DFT results

ZnEt2 adsorbed on bare θ-TaN(0001), ending in Ta, molecular adsorbate, areal density 1.12 nm⁻² / r2SCAN+rVV10 (remark: the surface is metastable, as it has a lower form; at best metastable, as a reacted form is lower in r2SCAN+rVV10) / shortest bond from adsorbate Zn to surface Ta 2.68 Å / shortest bond from adsorbate C to surface Ta 2.29 Å / shortest bond from adsorbate H to surface Ta 2.00 Å / largest change in Zn-C bond length on adsorption 0.308 Å / largest change in C-H bond length on adsorption 0.162 Å / largest change in C-C bond length on adsorption -0.014 Å